Formula, Space group, Case, Method, Remark, Result
"fluorinated monoclinic ZrO2(-111), with 18.0 F per nm²", -, "reaction Zr(HCOO)3* + F* + HCOOH(g) → Zr(HCOO)4* + HF(g) at a top Zr atom (originally bonded to 6 F; already out on the surface, 6.4 Å from its lattice site), in a rebuilt form of the surface, 1.33 nm² cell", rev-vdW-DF2//r2SCAN+rVV10, "not checked against measurements; includes a rearrangement of the surface; the last uptake includes an O atom's return to its site; the surface has many rebuilt forms, and lower ones may exist; the surface is metastable, as it has a lower form", reaction energy of the ligand's uptake -0.19 eV
Cl-covered Ge(001)-2×1, -, "reaction SiH2(g) + Cl* → SiH2Cl* (insertion in a surface bond) at a surface Ge atom, 2.56 nm² cell", rev-vdW-DF2//r2SCAN+rVV10, not checked against measurements; a barrierless path may exist; a lower path may exist; other bonds change too, activation barrier (from the start of the path) 0.97 eV; reverse barrier 2.19 eV
an extra N atom in amorphous Ta75Si25, -, "in one cell, at the most stable site, with nearby atoms Ta 2.12, Ta 2.13, Ta 2.16, Ta 2.17, Ta 2.25, Ta 2.38 Å away, without zero-point energy", r²SCAN, "not checked against measurements; the glass itself settled at a site, which makes this unsure; a most stable site has a host atom moved to another place, and a lower one may have been missed; a learned potential made the glass", "solution energy at the most stable site (per atom, from N2 gas) -3.18 eV"
crystalline AlAs (F-43m) containing 6.25 Si_As impurities per hundred As sites (1.4×10²¹ cm⁻³), -, "neutral dopants in a periodic supercell, undoped r2SCAN lattice parameters, without SOC", r²SCAN, not checked against measurements, "dopant scattering potential for holes (rms matrix element times cell volume, between states 0.78 Å⁻¹ apart and 0.18 eV from the band edge) 120 eV Å³"
molybdenum phosphide (MoP), "P-6m2, hexagonal", "vacancy-mediated Pt diffusion, on the P sublattice, in a pair with one P vacancy", optB86b-vdW on r2SCAN geometries, the same calculation in r2SCAN missed its lab check, activation energy of diffusion at a fixed vacancy concentration 1.56 eV
decomposition of AlH(CH3)2* to Al(CH3)2* + H* over Al/Co-terminated CoAl(110) in the presence of preadsorbed atomic chlorine (6.6 atoms/nm²), -, supercell area of 0.91 nm², optB88-vdW//rev-vdW-DF2, the same calculation in rev-vdW-DF2 missed its lab check on clean surfaces' barriers, activation barrier from the adsorbed reactant 0.24 eV; reverse activation barrier from the separately adsorbed products 0.55 eV; energy of the transition state relative to the gas-phase reactant -1.75 eV
α-AlF3(11-20) slab, -, "ligand transfer F* + SiCl2(CH3)2 → Cl* + SiFCl(CH3)2, which hands Cl to a top Al atom (originally bonded to 5 F), 1.39 nm² supercell", rev-vdW-DF2//r2SCAN+rVV10, r2SCAN+rVV10 missed its lab check on barriers; a more strongly bound state lies off this path, "overall barrier (largest rise from any state to a later one, desorption included) 0.80 eV"
clean Pd(111) surface, -, "Hf atom (bonded to 4 N, and to 2 Pd of the surface) of intact adsorbed Hf(NMe2)4, areal coverage of 0.95 per square nanometer", PBEsol ΔSCF on r2SCAN+rVV10 geometries, "its lab check passed, but had no case like this; its calibration, in a metal, may not carry over; less sure for a transition metal in a compound", "core-level Hf 4f7/2 binding energy (from the Fermi level, calibrated to one measured line) 14.90 eV"
MgZnO2, Pmc21, "Ir on Zn's site, an ordered alloy, in the growth that favours it most, with chemical potentials relative to the elements of 0 eV for Ir and -1.86 eV for Zn", r2SCAN with HSE06 band edges, the host itself is unstable; the chemical potentials are unsure; the defect may not keep this charge in a larger cell; not checked against measurements, formation energy with Fermi level at valence band top (charge -2) 11.93 eV
F-terminated monoclinic HfO2(001) (7.6 bridging F/nm²), -, "N atom (bonded to H and 2 Si) of intact adsorbed SiMe3(NHSiMe3), areal coverage of 0.95 per square nanometer", HSE06 ΔSCF on r2SCAN+rVV10 geometries, "its lab check passed, but had no case like this; one of several forms of this termination; the surface is metastable, as it has a lower form", "core-level N 1s binding energy (from the vacuum level of the adsorbate-free surface, calibrated to one measured line) 403.16 eV"
IGZO (InGaZnO4), "P2/m, monoclinic", "F-Li pair (F_{i}–Li_{Zn}), Ga and Zn ordered in rows, charge +1, spin 3/2, about C1 symmetry, nucleus: O with 2 Ga at 1.85 to 2.10 Å, 3.9 Å from the atom with the most spin", HSE, -, principal ¹⁷O hyperfine value (smallest in size) 15.9 MHz; principal ¹⁷O hyperfine value (middle in size) 16.3 MHz; principal ¹⁷O hyperfine value (largest in size) -81.3 MHz; core-polarization part of the isotropic ¹⁷O hyperfine coupling 28.2 MHz
hydroxyl-covered β-Ga2O3(010) slab with 5.8 terminal and 5.8 bridging OH per nm² of surface, -, "N atom (in C8H24N4Ta; bonded to 2 C and Ta; one of 4 alike) of the adsorbed product of the step O-H* + Ta(NMe2)5 → O-Ta(NMe2)4* + HNMe2, areal coverage of 0.73 per square nanometer", HSE06 ΔSCF on r2SCAN+rVV10 geometries, "its lab check passed, but had no case like this; the product may have lower forms", "core-level N 1s binding energy (from the vacuum level of the adsorbate-free surface, calibrated to one measured line) 402.25 eV"